DFT results

When a C atom (in C10H24N3W; bonded to N and 3 C; one of 2 alike) of the adsorbed product of the step W(NtBu)2(NMe2)2 → W(NtBu)2(NMe2)* + NMe2* on TiN(100) (clean surface) (areal coverage of 0.86 per square nanometer) is calculated with RPBE ΔSCF on r2SCAN+rVV10 geometries (remark: not checked against measurements; the product may have lower forms; the hole is probably overscreened in this small cell; a charge-transfer final state, so the main line may lie higher), the core-level C 1s binding-energy shift (relative to C bonded to N and 3 C in gaseous W(NtBu)2(NMe2)2, after adding the adsorbate-free surface's work function) is -1.52 eV.
When a C atom (bonded to 3 F and I) of intact adsorbed CF3I on pristine copper (111) substrate (areal coverage of 1.14 per square nanometer) is calculated with r2SCAN ΔSCF on r2SCAN+rVV10 geometries (remark: not checked against measurements), the ΔBE(C 1s) vs. C bonded to 3 F and I in CF$_{3}$I(g) (adsorbate-free surface work function added) is -4.67 eV, the initial-state part of the C 1s shift (relative to C bonded to 3 F and I in gaseous CF3I, after adding the adsorbate-free surface's work function) is -0.37 eV and the final-state (screening) part of the C 1s shift (relative to C bonded to 3 F and I in gaseous CF3I, after adding the adsorbate-free surface's work function) is -4.30 eV.
We ran r2SCAN ΔSCF on r2SCAN+rVV10 geometries on a C atom (bonded to H, 2 C and Y; one of 12 alike) of intact adsorbed Y(EtCp)3 on (101)-oriented α-cristobalite SiO$_{2}$ with a single-silanol surface concentration of 4.9 × 10¹⁴ cm⁻² (areal coverage of 0.61 per square nanometer) (remark: not checked against measurements) and found that its core-level C 1s binding-energy shift (relative to C bonded to H, 2 C and Y in gaseous Y(EtCp)3, a mean over 12 such atoms) is -0.41 eV, its initial-state part of the C 1s shift (relative to C bonded to H, 2 C and Y in gaseous Y(EtCp)3, a mean over 12 such atoms) is 0.14 eV and its final-state (screening) part of the C 1s shift (relative to C bonded to H, 2 C and Y in gaseous Y(EtCp)3, a mean over 12 such atoms) is -0.55 eV.
We ran r2SCAN ΔSCF on r2SCAN+rVV10 geometries on a C atom (in C3H5O2; bonded to 2 H and 2 C) of reacted EtCOOH (split into C3H5O2 (on Hf) and H (on O)) on bare monoclinic HfO2(-111) (coverage 0.76 per nm²) (remark: not checked against measurements; other products may be lower) and found that its core-level C 1s binding-energy shift (relative to C bonded to 2 H and 2 C in gaseous EtCOOH) is -0.94 eV, its initial-state part of the C 1s shift (relative to C bonded to 2 H and 2 C in gaseous EtCOOH) is 0.21 eV and its final-state (screening) part of the C 1s shift (relative to C bonded to 2 H and 2 C in gaseous EtCOOH) is -1.15 eV.
We ran PBEsol ΔSCF on r2SCAN+rVV10 geometries on a C atom (in C2H3O2; bonded to 2 O and C) of reacted acetic acid (split into C2H3O2 (on Al) and H (on O)) on bare amorphous Al2O3 (coverage 0.90 per nm²) (remark: not checked against measurements; one small patch, and a learned potential made the glass; other products may be lower; less sure, as electrons probably drifted into a level that the hole pulls down) and found that its ΔE$_{B}$(C 1s) relative to C coordinated by 2 O and one C in AcOH gas is -0.77 eV.
We ran RPBE ΔSCF on r2SCAN+rVV10 geometries on a C atom (bonded to 3 H and C; one of 4 alike) of intact adsorbed Zr(NEtMe)4 on pristine iridium (111) substrate (areal coverage of 0.63 per square nanometer) (remark: not checked against measurements; a charge-transfer final state, so the main line may lie higher) and found that its core-level C 1s binding-energy shift (relative to C bonded to 3 H and C in gaseous Zr(NEtMe)4, after adding the adsorbate-free surface's work function) is -0.04 eV.
We ran PBEsol ΔSCF on r2SCAN+rVV10 geometries on a C atom (bonded to 2 H, N and C; one of 4 alike) of intact adsorbed SiH2(NEt2)2 on bare Mo(110) (coverage 0.65 per nm²) (remark: not checked against measurements; at best metastable, as a reacted form is lower) and found that its core-level C 1s binding-energy shift (relative to C bonded to 2 H, N and C in gaseous SiH2(NEt2)2, after adding the adsorbate-free surface's work function) is -0.74 eV.
We ran r2SCAN ΔSCF on r2SCAN+rVV10 geometries on a C atom (bonded to 3 H and N; one of 10 alike) of intact adsorbed Ta(NMe2)5 on a-InGaZnO$_{4}$ functionalized with OH at 6.9 groups/nm² (areal coverage of 0.86 per square nanometer) (remark: not checked against measurements; one small patch, and a learned potential made the glass; the surface is metastable, as it has a lower form; at best metastable, as a reacted form is lower) and found that its carbon 1s core-level binding-energy shift relative to C bonded to 3 H and N in gaseous Ta[N(CH3)2]5 is -0.77 eV and its initial-state part of the C 1s shift (relative to C bonded to 3 H and N in gaseous Ta(NMe2)5) is 0.42 eV.
We ran PBEsol ΔSCF on r2SCAN+rVV10 geometries on a C atom (in C4H13N2Si; bonded to N and 3 C) of the adsorbed product of the step N-SiH2(NHtBu)* + NH2 → N-SiH(NH2)(NHtBu)* + H (earlier: SiH2(NHtBu)2 binds at N-H and loses NHtBu as tBuNH2) on β-Si3N4(0001) with 6.0 NH2 and 6.0 NH per nm² (coverage 0.67 per nm²) (remark: not checked against measurements; the product may have lower forms) and found that its core-level C 1s binding-energy shift (relative to C bonded to N and 3 C in gaseous SiH2(NHtBu)2) is -1.14 eV.
When a C atom (bonded to H and 2 C, and to 2 W of the surface) of intact adsorbed Ru(EtCp)2 on pristine tungsten (110) substrate (areal coverage of 0.88 per square nanometer) is calculated with r2SCAN ΔSCF on r2SCAN+rVV10 geometries (remark: not checked against measurements; partly dissociated, with a bond stretched by over 18%), the C 1s core-level shift (CLS), vacuum-aligned by adding the adsorbate-free surface's work function, referenced to C bonded to H, 2 C and Ru in an isolated Ru(EtCp)2 molecule (heavy-neighbour distances 1.43, 1.43 and 2.18 Å) is -0.52 eV and the initial-state part of the C 1s shift (relative to C bonded to H, 2 C and Ru in gaseous Ru(EtCp)2, 1.43, 1.43 and 2.18 Å from its heavy neighbours, after adding the adsorbate-free surface's work function) is 1.98 eV.
When the sulfur–vacancy complex (SC–VSi) in 4H-SiC (4H polytype, charge -2, on the Si site with 4 C at 1.88 to 1.89 Å and the C site with 4 Si at 1.88 to 1.90 Å, atom: C with 3 Si at 1.78 Å, 2.1 Å from the defect) is calculated with HSE06 ΔSCF on r2SCAN geometries (remark: such values missed their lab check), the C 1s binding energy shift with respect to the corresponding site in the pristine bulk is -2.66 eV and the ΔE$_{B}$(C 1s) relative to the perfect-crystal C site average is -2.68 eV.
We ran r2SCAN ΔSCF on r2SCAN+rVV10 geometries on a C atom (bonded to 3 F, and to Ru of the surface) of intact adsorbed CF3 on (0001) face of ruthenium with 25% of its hcp hollows filled by oxygen in a 2×2 superstructure (areal coverage of 0.99 per square nanometer) (remark: not checked against measurements) and found that its XPS chemical shift of C 1s vs. C bonded to 4 H in CH$_{4}$(g) (adsorbate-free surface work function added) is 3.33 eV, its initial-state C 1s binding energy shift (vs. C bound to 4 H in gaseous CH$_{4}$, work function of the adsorbate-free surface added) is 6.68 eV and its final-state (FS) term of the C 1s CLS (ref. C bound to 4 H in CH$_{4}$ gas, adsorbate-free surface WF added) is -3.35 eV.
When a C atom (bonded to 3 H and C; one of 4 alike) of intact adsorbed SiH3(NiPr2) on hydroxylated monoclinic ZrO$_{2}$ ($\bar{1}$11) facet with 4.5 μ-OH groups per nm² (areal coverage of 0.75 per square nanometer) is calculated with PBEsol ΔSCF on r2SCAN+rVV10 geometries (remark: not checked against measurements; a bond of the surface opens), the ΔE$_{B}$(C 1s) relative to C coordinated by 3 H and one C in SiH$_{3}$(NiPr$_{2}$) gas is -1.30 eV.
We ran r2SCAN ΔSCF on r2SCAN+rVV10 geometries on a C atom (bonded to 3 H and Pt; C-Pt 2.05 Å; one of 2 alike) of adsorbed Pt(MeCp)Me3 (with a ligand detached from its metal) on bare AlN(10-10) (coverage 1.08 per nm²) (remark: not checked against measurements; partly dissociated, with a bond stretched by over 18%) and found that its core-level C 1s binding-energy shift (relative to C bonded to 3 H and Pt in gaseous Pt(MeCp)Me3) is -0.24 eV, its initial-state part of the C 1s shift (relative to C bonded to 3 H and Pt in gaseous Pt(MeCp)Me3) is 0.94 eV and its final-state (screening) part of the C 1s shift (relative to C bonded to 3 H and Pt in gaseous Pt(MeCp)Me3) is -1.18 eV.
When a C atom (in C2H3O2; bonded to 3 H and C) of the adsorbed product of the step OH* + AcOH → OAc* + H2O on hydroxylated (0001) slab of wurtzite ZnO (bridging OH: 5.6 nm⁻²) (areal coverage of 0.92 per square nanometer) is calculated with r2SCAN ΔSCF on r2SCAN+rVV10 geometries (remark: not checked against measurements; the slab has an unscreened polarization field; the product may have lower forms), the ΔE$_{B}$(C 1s) relative to C coordinated by 3 H and one C in AcOH gas is -2.78 eV, the ΔBE_initial-state(C 1s) vs. C bonded to 3 H and C in AcOH(g) is -1.50 eV and the C 1s BE shift due to final-state effects (ref. C bound to 3 H and C in AcOH vapour) is -1.28 eV.
When the carbon–carbon complex (CN–CN) in Si$_{2}$N$_{2}$O (space group Cmc2$_{1}$, orthorhombic) (charge +2, atom: C with 1 C at 1.42 Å and 3 Si at 1.88 to 1.94 Å, part of the defect) is calculated with HSE06 ΔSCF on r2SCAN geometries (remark: such values missed their lab check), the C 1s core-level shift with respect to C_N in the -1 charge state is 5.54 eV.
When a C atom (bonded to H and 2 C, and to La of the surface) of intact adsorbed acetylacetone (enol) on hydroxylated (0001) slab of hexagonal La$_{2}$O$_{3}$ (OH coverage: 10.0 nm⁻²) (areal coverage of 0.83 per square nanometer) is calculated with PBEsol ΔSCF on r2SCAN+rVV10 geometries (remark: not checked against measurements; one of several forms of this termination; the surface is metastable, as it has a lower form; at best metastable, as a reacted form is lower; a bond of the surface opens; a little less sure, as it converged slowly), the C 1s core-electron binding energy shift (ΔCEBE) from the C whose bonded neighbours are H and 2 C in gas-phase H(acac) is -2.77 eV.
We ran HSE06 ΔSCF on r2SCAN+rVV10 geometries on a C atom (bonded to 3 H and C; one of 4 alike) of intact adsorbed Hf(NEtMe)4 on Si(100)-2×1 surface saturated with H–Si–Si–OH dimers, all oriented the same way within a row (areal coverage of 0.42 per square nanometer) (remark: not checked against measurements; the surface is metastable, as it has a lower form; at best metastable, as a reacted form is lower) and found that its C 1s binding energy shift relative to C bonded to 3 H and one C in gas-phase Hf(NEtMe)4 is -0.64 eV.
When a C atom (bonded to 2 H at 1.08 to 1.10 Å and 2 Si at 1.96 to 1.99 Å; bonded to the added H; 0.7 Å into the amorphous SiO2 from the interface at the Si face (0001) of 4H-SiC) at interstitial H (charge +1; 1.1 Å into the amorphous SiO2 from the interface at the Si face (0001) of 4H-SiC) in a stack of SiO$_{2}$/4H-SiC structure (polar faces) after nitridation is calculated with r2SCAN ΔSCF on HSE06 geometries (remark: atoms' shifts narrowly missed their lab check; one small model of the interface), the C 1s core-level shift relative to the same atom in the defect-free structure is 0.51 eV.
We ran HSE06 ΔSCF on r2SCAN+rVV10 geometries on a C atom (in C5H7O2; bonded to O and 2 C; one of 2 alike) of reacted acetylacetone (enol) (split into C5H7O2 (on Y) and H (on O)) on fluorinated bixbyite Y2O3(111), with 3.1 bridging F per nm² (coverage 0.52 per nm²) (remark: not checked against measurements; other products may be lower; less sure, as electrons probably drifted into a level that the hole pulls down) and found that its ΔBE of C 1s with respect to C bonded to O and 2 C in isolated acetylacetone (C-O 1.25 Å, C-C 1.43 to 1.50 Å) is -0.96 eV.
We ran r2SCAN ΔSCF on r2SCAN+rVV10 geometries on a C atom (in C2H5Ga; bonded to 3 H and C) of reacted GaEt3 (split into C2H5Ga (on Ta), C2H5 (on Ta), C2H4 (on Ta) and H (on Ta)) on bare Ta(110) (coverage 0.81 per nm²) (remark: not checked against measurements; other products may be lower; the hole is probably overscreened in this small cell; a charge-transfer final state, so the main line may lie higher) and found that its C 1s CLS (reference: C bonded to 3 H and C in gas-phase Et3Ga, work function φ of the adsorbate-free surface added) is -0.57 eV and its final-state (screening) part of the C 1s shift (relative to C bonded to 3 H and C in gaseous GaEt3, after adding the adsorbate-free surface's work function) is -1.70 eV.
When a C atom (bonded to 3 H and C; one of 2 alike) of intact adsorbed AlMe2(OiPr) on clean NiSi(010) (Pnma setting, b the shortest axis) (areal coverage of 0.44 per square nanometer) is calculated with RPBE ΔSCF on r2SCAN+rVV10 geometries (remark: not checked against measurements; the thin slab distorts; the surface is metastable, as it has a lower form; at best metastable, as a reacted form is lower), the core-level C 1s binding-energy shift (relative to C bonded to 3 H and C in gaseous AlMe2(OiPr), after adding the adsorbate-free surface's work function) is -0.63 eV.
When a C atom (bonded to 3 H and Si; C-Si 1.88 Å) of intact adsorbed SiMe2(NMe2)2 on pristine (010) facet of β-phase Ga$_{2}$O$_{3}$ (areal coverage of 0.73 per square nanometer) is calculated with PBEsol ΔSCF on r2SCAN+rVV10 geometries (remark: not checked against measurements; the surface is metastable, as it has a lower form; at best metastable, as a reacted form is lower), the C 1s BE shift referenced to C attached to 3 H and one Si in BDMADMS vapor is 1.47 eV.